Formula & Symmetry & Theory & Remark & Result \\
\hline
Co3P4Ru3Sc & P-6m2 & r²SCAN & - & atomic volume 12.5 Å³ per atom \\
Ba3Gd2O7 & I4/mmm & r²SCAN & metallic, and in good metals electrons carry most of the heat & bulk/shear modulus ratio 1.92; longitudinal wave velocity 4.96 km/s; transverse elastic wave velocity vt 2.75 km/s; average elastic wave velocity vm 3.06 km/s; Debye characteristic temperature 349 K; κ_min 0.85 W/m·K \\
Ba4BrISe2 & P2/m & r²SCAN+rVV10 & - & nearest-neighbour bond length d(Ba–Se) 3.20 Å; nearest-neighbour bond length d(Ba–Br) 3.43 Å; nearest-neighbour bond length d(Ba–I) 3.48 Å \\
AsBa2GaTe5 & Pnma & r²SCAN+rVV10 & - & theoretical direct gap Eg,dir with spin-orbit coupling included 1.25 eV \\
CeLi2NP & I4/mcm & r²SCAN & - & cerium 5d occupation number per atom 2.2; Ce 5d-band center vs. VBM (occupied states) -2.42 eV; cerium 4f occupation number per atom 1.0; Ce 4f-band center vs. VBM (occupied states) -0.79 eV; phosphorus 3p occupation number per atom 4.1; P 3p-band center vs. VBM (occupied states) -1.29 eV \\
CePuH4 & P4/mmm & r²SCAN & - & theoretical energy band gap 0.00 eV \\
Ru2Si2Sm & I4/mmm & r²SCAN & - & average Bader volume of Sm 17.5 Å3; average Bader volume of Ru 19.3 Å3; average Bader volume of Si 14.3 Å3 \\
Ba2Ga4MgSn3 & P-4m2 & r²SCAN & - & DOS at EF with SOC 0.34 per eV per atom \\
Au2Ca3In4 & C2/m & r²SCAN & metallic, and in good metals electrons carry most of the heat & bulk/shear modulus ratio 1.96; longitudinal wave velocity 3.49 km/s; transverse elastic wave velocity vt 1.92 km/s; average elastic wave velocity vm 2.14 km/s; Debye characteristic temperature 218 K; κ_min 0.47 W/m·K \\
KCeBr3 & C2/m & r²SCAN+U & - & magnetisation μ0M 0.13 T \\
CoTiZn2 & P21/m & r²SCAN & - & average Bader volume of Ti 10.2 Å3; average Bader volume of Co 15.1 Å3; average Bader volume of Zn 14.3 Å3 \\
AgS2Ta & P63/mmc & r²SCAN & - & real relative permittivity (n² − k²) at 633 nm 9.9; imaginary part of the dielectric constant at a wavelength of 633 nm 12 \\
CsSSeU & R3m & r²SCAN+rVV10 & - & electric field gradient (EFG) Vzz at sulfur nuclei -0.25 ×10²¹ V/m²; asymmetry parameter of the electric field gradient at S 0.00; modulus of the sulfur nuclear quadrupole coupling e²Qq/h 0.412 MHz; position of the highest-frequency peak in the sulfur NQR spectrum 0.206 MHz \\
Ga2Ni6Sm3 & Im-3m & r²SCAN & - & bulk modulus B0 103 GPa \\
CaN2Nb & R-3m & r²SCAN & - & Drude plasma energy ħΩ_p 4.99 eV; RMS Fermi velocity 5.39 ×10⁵ m/s; ρ0λ product 11.2 ×10⁻¹⁶ Ω m²; minimum plasma frequency 3.66 eV; maximum Drude plasma frequency 5.54 eV; electrical resistivity times electron mean free path (ρ·λ) for transport along the best axis 9.21 ×10⁻¹⁶ Ω m² \\
Fe3Mo & Fm-3m & r²SCAN & - & shear modulus μ 92.6 GPa; E-modulus 241 GPa; Poisson's ratio 0.30; D_calc 8.69 g/cc; bulk modulus B 201 GPa; universal elastic anisotropy index 0.07 \\